{"compound": "amorphous SiO2 with 4.1 OH per nm²", "system": "reaction OH* + OctSH → C8H17S* + H2O (OctSH = 1-octanethiol), 2.90 nm² cell, gas at 10 Pa", "method": "transition-state theory on ωB97M-V//r²SCAN+rVV10", "remark": "not checked against measurements; one patch of a glass that a learned potential made; the slab has a lower form", "Arrhenius activation energy of desorption of the gaseous product (250 °C) [eV]": 0.41, "log10 of the rate constant of desorption of the gaseous product in s⁻¹ (250 °C)": 11.5}
{"compound": "amorphous Si3N4 with 4.3 NH2 and 4.3 NH per nm²", "system": "reaction Mo(cht)(CO)3 → Mo(cht)(CO)2* + CO (Mo(cht)(CO)3 = tricarbonyl(cycloheptatriene)molybdenum), 1.16 nm² cell, gas at 10 Pa", "method": "transition-state theory on ωB97M-V//r²SCAN+rVV10", "remark": "not checked against measurements; its edge-sharing tetrahedra may be unusually reactive; one patch of a glass that a learned potential made; the slab has a lower form", "Arrhenius activation energy of desorption of the gaseous product (250 °C) [eV]": 0.09, "log10 of the rate constant of desorption of the gaseous product in s⁻¹ (250 °C)": 12.8}
{"compound": "amorphous Al2O3 with 7.2×10¹⁴ OH/cm²", "system": "reaction O-H* + Hf(NO3)4 → O-Hf(NO3)3* + HNO3, 1.11 nm² supercell, gas pressure 10 Pa", "method": "transition-state theory on optB88-vdW//r²SCAN+rVV10", "remark": "not checked against measurements; one patch of a glass that a learned potential made; other bonds change too; the slab has a lower form", "Arrhenius activation energy of desorption of the gaseous product (250 °C) [eV]": 0.57, "log10 of the rate constant of desorption of the gaseous product in s⁻¹ (250 °C)": 11.1}